Computed values

Ba1 Li2 S1 Si1 Te3 (space group Cm, monoclinic)
functional: PET-OMat-S (machine-learned potential)
formation energy: -1.00 eV/atom

Al1 Au6 Pd2 (110) (space group C2/m, monoclinic), 11.6 Å film
functional: HSE12s
computed band gap: 0.00 eV

Au1 Ni1 Sb1 (110) (space group F-43m, cubic), 4.2 Å film
functional: r2SCAN meta-GGA
surface energy: 0.96 J/m2

N8 Ti5 Zr3 (space group F222, orthorhombic), P_N defect (site 2 of 5), 1 in 16
functional: r2SCAN+rVV10
density of states within about 0.4 eV of the Fermi level: 0.415 states/eV per atom

S2 Se3 Te1 Zr3, two-dimensional structure
functional: HSE12
computed widest gap near the Fermi level: 0.902 eV
computed gap between filled and empty levels: 0.902 eV

Al3 Rh1 (11-20) (space group P6_3/mmc, hexagonal), 10.6 Å film
functional: optB86b-vdW
remark: doubtful: it includes the strain energy of another functional's geometry
surface energy: 1.36 J/m2

L21 MnCo2Si, Ru_Co defect, 1 in 16
functional: AM05
density of states within about 0.4 eV of the Fermi level: 0.447 states/eV per atom
spin polarisation near the Fermi level: 54.99 %
net spin moment of the cell: 38.98 μB
largest spin moment on one atom: 2.973 μB

Cl12 K1 Na1 Tc2 (space group R-3m, rhombohedral)
functional: SOGGA
density of states within about 0.4 eV of the Fermi level: 0.860 states/eV per atom